Calculated properties

Se₂Si [C2] by PBEsol → mean Se-site bond distance (CN = 2) 2.303 Å
CsInSe₃ [P2₁/c] by PBEsol → mean Se-site bond distance (CN = 2) 2.538 Å